Computed values

An O atom (bonded to 2 Ga and 1 Zn at 1.82 to 1.95 Å) in amorphous InGaZnO4 (cooled at 3 K/ps) (defect-free, quenched sample 7) was studied in r²SCAN with semicore states (remark: such values missed their lab check; a learned potential made the glass), where its quadrupole coupling C_Q of ¹⁷O equals 4.77 MHz.